{"compound": "uncovered (111) face of copper", "system": "surface Cu atom (bonded to 3 Cu, and to C of the adsorbate; 1.9 Å above the adsorbate-free surface's top heavy atom) beside the adsorbed product of the step AlMe* → Al* + Me* (earlier: AlMe3 monomer dissociates at its bond to Me, then the fragment gives Me to the face), surface coverage 1.14 nm⁻²", "method": "RPBE ΔSCF on r2SCAN+rVV10 geometries", "remark": "its lab check passed, but had no case like this; the product may have lower forms", "BE(Cu 2p3/2) relative to the Fermi edge with single-line experimental calibration [eV]": 932.13, "ΔEB(Cu 2p3/2) relative to the substrate line [eV]": -0.68}